isolated Sc atom on substrate-free 1T-TiS$_2$ single layer with a cross-layer S vacancy pair on nearest-neighbour top and bottom sites, at its deepest site by r²SCAN+rVV10 (remark: at its deepest site the atom has taken the place of one Ti, which it pushed off) -> distance of the atom from the monolayer mid-plane 0.19 Å, Q$_B$(Sc) 1.77 e, Hirshfeld spin population of Sc, N↑ − N↓ 0.03 Bohr magnetons, total magnetic moment 1 Bohr magnetons, distance of closest approach between Sc and S atoms 2.40 Å, distance of closest approach between Sc and Ti atoms 3.13 Å